Within DD-PBE0, the O-site F dopant in a-InGaZnO$_4$ (O site, d(In–O) = 2.05, 2.06, 2.12 Å in the defect-free cell, E$_F$ = E$_{CBM}$, chemical potentials from ½F$_2$ and ½O$_2$) (remark: a learned potential made the glass; not checked against measurements; one site in one model; includes a lasting rearrangement of the glass) is found to have an E$_f$ (q = -1) of 1.21 eV.

Within transition-state theory on ωB97M-V//r2SCAN+rVV10, the reaction HfCl4 → HfCl3* + Cl* (opening one of the surface's Si-O bonds) on α-cristobalite SiO$_2$(101) (Si-H coverage 4.9 nm⁻²) (1.63 nm² supercell, gas pressure 10 Pa) (remark: r2SCAN+rVV10 missed its lab check on sticking probabilities; the product can fall back, so it assumes a further step that takes 1 s; with estimated vibrations) is found to have a log10 of the net rate per site in s⁻¹ at 150 °C, ignoring competing reactions of -21.2, a log10 of the net rate per site in s⁻¹ at 250 °C, ignoring competing reactions of -19.8, a log10 of the net rate per site in s⁻¹ at 350 °C, ignoring competing reactions of -18.8 and a log10 of the net rate per site in s⁻¹ at 450 °C, ignoring competing reactions of -18.1.

Lu-doped polar orthorhombic Hf$_{0.5}$Zr$_{0.5}$O$_2$ (Pca2₁) with Lu on 18.8% of cation sites and charge-compensating vacancies on 4.69% of O sites (cell and ions relaxed to zero stress, single Hf$_{13}$Zr$_{13}$Lu$_6$O$_{61}$ SQS cell) was studied in GGA-PBEsol (remark: the polar phase is strongly distorted), where its average low-frequency dielectric constant at constant strain equals 25.4, its κ along the long axis a (static, fixed strain) equals 22.2, its low-frequency dielectric constant along [010], clamped cell equals 25.8 and its static dielectric constant along the polar c axis at fixed strain equals 28.1.

An ordered monolayer of the carboxylic acid C5H10O2 (R-COOH → RCOO* + ½ H2, R = butyl) on bare Mo(110) (4.77 molecules per nm², 1 per cell) was studied in r2SCAN+rVV10 on rev-vdW-DF2 geometries (remark: not checked against measurements), where its bare-surface work function Φ$_0$ equals 4.76 eV.